DFT results

At the r2SCAN+rVV10 level, C10H5FO3 (P-1) shows an electron mass (along a) of 0.78 m_e and an electron mass (at 7° from b) of 9.1 m_e.